DFT results

Task: estimate the r2SCAN result for the (11-20) surface of Ti2PdN in P63/mmc (5.9 Å film).
Answer: surface formation energy 2.20 J/m²

Q: What does r2SCAN+D3(BJ)-ATM give for a (101̄1)-oriented surface of Ag-Cu-In compound Ag₂Cu₂In in R3̄m, rhombohedral (10.0 Å slab) (remark: doubtful: it includes the strain energy of another functional's geometry)?
A: The surface formation energy is 0.71 J/m².